RPA@r2SCAN run on B₂NAs (I-42d) finished: formation enthalpy = -0.18 eV/atom
r2SCAN run on YAgTe2 (P-421m) finished: atomic volume = 29.9 Å³ per atom
PBEsol run on FeGa₂Te₄ (P-42m) (remark: not the ground state) finished: formation enthalpy = -0.11 eV/atom
PBEsol run on InGa2AsBi2 (I-4m2) finished: C33 = 64.99 GPa, C44 = 23.06 GPa, Hill-averaged Poisson ratio = 0.318, isotropic aggregate VP = 3.219 km s⁻¹, speed of sound (shear waves, polycrystal) = 1.664 km s⁻¹, θD from the mean sound velocity = 177.7 K
Stillinger-Weber (force field) run on ordered Cd₀.₂₅Zn₀.₅Hg₀.₂₅Se₀.₂₅Te₀.₇₅ (Cm), +2% equibiaxial strain in (001) finished: atomic volume = 30.0 Å³ per atom
SevenNet-l3i5 (machine-learned potential) run on WMo2 (Fd-3m), on the lattice of WCr2 (remark: without LO-TO splitting) finished: highest-frequency Γ mode without LO–TO splitting = 563 cm-1
HSE12s+SOC run on CaLiZrIn (F-43m) finished: lowest zone-center optical phonon frequency (negative if imaginary) = 126.9 cm-1
HSE06 run on W₂TaMo₃ (P4mm) (remark: without LO-TO splitting) finished: highest-frequency Γ mode without LO–TO splitting = 285 cm-1
PET-MAD-S 1.6 (machine-learned potential) run on Sc₂Ge (P4/nmm) finished: C44 = 55.64 GPa, Hill-averaged Poisson ratio = 0.226, isotropic aggregate VP = 5.692 km s⁻¹, speed of sound (shear waves, polycrystal) = 3.387 km s⁻¹, θD from the mean sound velocity = 405.3 K
optB88-vdW+U run on Ca2CoZnO2Se2 (P3m1) (remark: not the ground state) finished: net magnetization = 0.38 μ_B/atom
r2SCAN run on ZrCu2Ge2 (I4/mmm) finished: atomic volume = 15.4 Å³ per atom
r2SCAN run on CoNi3Cu2Sn2 (Fmmm), at 3 GPa (remark: without LO-TO splitting) finished: highest-frequency Γ mode without LO–TO splitting = 277 cm-1
PBEsol run on PbCdSn2Te4 (C2/m) finished: atomic volume = 30.6 Å³ per atom
r2SCAN+D3(BJ)-ATM run on CsLuSe2 (P63/mmc) finished: lowest zone-center optical phonon frequency (negative if imaginary) = 30.97 cm-1, average high-frequency dielectric constant = 5.186, zero-frequency electronic refractive index (directional average) = 2.277, double refraction (ne − no) = -0.155
HSE06+D3(BJ) run on HfZrTiSe6 (P3m1), on the lattice of HfZrTiS6 finished: DOS within ~0.2 eV of EF = 0.093 states/eV per atom
HSE06 run on ordered Hg₀.₂Zn₀.₈S (I-4m2) finished: theoretical energy gap = 2.32 eV
r2SCAN run on Sc3Zn2Ga (P-3m1), -1.6% biaxial strain in the (0001) plane finished: lattice parameter a = 4.636 Å, cell length c = 5.812 Å, crystal density = 5.148 g/cm3, average distance from each atom to its closest neighbor = 2.828 Å, minimum distance from Zn to its nearest neighbors = 2.819 Å, longest Zn bond length in the first coordination shell = 3.353 Å
HSE06 run on RuRh₂Ag (P4/mmm) (remark: doubtful: it includes the strain energy of another functional's geometry) finished: formation enthalpy = 0.15 eV/atom
HSE06+D3(BJ) run on Pt₃SSe₂Te₃ (P3m1), +2% [1-100] uniaxial strain finished: atomic volume = 20.7 Å³ per atom
HSE06 run on NiAg3 (P4/mmm) finished: DOS within ~0.2 eV of EF = 0.313 states/eV per atom, average Fermi velocity = 8.367 10⁵ m/s, polycrystalline shear modulus in the Voigt-Reuss-Hill approximation = 30.67 GPa, E_Hill = 83.87 GPa, C11 = 144.4 GPa, C12 = 69.13 GPa
SevenNet-l3i5 (machine-learned potential) run on ZrAgGa2 (P4/mmm) (remark: without LO-TO splitting) finished: highest-frequency Γ mode without LO–TO splitting = 186 cm-1
HSE06 run on Mg3GeO (Pm-3m) finished: atomic volume = 14.8 Å³ per atom
HSE06 run on MgCdPbSiPAs₃ (P1) finished: theoretical energy gap = 0.94 eV
HSE06 run on Ca2Os2Ge2C (C2/m), on the lattice of Ca2Fe2Ge2C finished: DOS within ~0.2 eV of EF = 0.259 states/eV per atom